Computed values

## SiO2 with an amorphous structure, one HF molecule
r2SCAN on r2SCAN+rVV10 geometries results
remark: not checked against measurements; a learned potential made the glass
E_sol (most stable site, vs. free gas, < 0 if bound, median of 5 cells): -0.36 eV